Calculated properties

Sc2CoAl3 [P6_3/mmc], Co(Sc)^0 defect, 36-atom cell
functional: DFT (r2SCAN)
spin polarization near E_F: -9.95 %
maximum local spin moment: 1.819 Bohr magnetons

Mn5ZnGa4 [P4/mmm]
functional: hybrid DFT (HSE06)
spin polarization near E_F: -39.74 %
maximum local spin moment: 4.074 Bohr magnetons

DyCd [Pm-3m], (1 1 0) face, 5.3 Å film
functional: DFT (PBEsol)
spin polarization near E_F: -74.41 %
maximum local spin moment: 4.540 Bohr magnetons

MnFe2Ni [P4mm], Al(Ni) defect, 1 in 9
functional: DFT (PBEsol)
remark: doubtful: the cells may be in different spin or electronic states, so their differences needn't come from the stated change
spin polarization near E_F: -4.29 %
total magnetization of the cell: 23.38 Bohr magnetons
maximum local spin moment: 2.291 Bohr magnetons

NiCu3 [P4/mmm], (1 1 0) face, 3.5 Å film
functional: mBEEF
spin polarization near E_F: -43.93 %
maximum local spin moment: 0.795 Bohr magnetons

CoNi3Al4 [Pmmm], Li(Ni) defect (site 2 of 2), 1 in 12
functional: hybrid DFT (HSE06)
spin polarization near E_F: -4.99 %
maximum local spin moment: 1.494 Bohr magnetons

TbB12 [Fm-3m], (0 0 1) face, 7.4 Å film
functional: DFT (PBEsol)
remark: doubtful: differences from other cells or methods may come from unequal k-meshes, smearings or other settings
spin polarization near E_F: -52.92 %

InFeF3 [Pm-3m], Hg(In) defect, 1 in 8
functional: DFT (r2SCAN)
spin polarization near E_F: -100 %
total magnetization of the cell: 33 Bohr magnetons
maximum local spin moment: 3.712 Bohr magnetons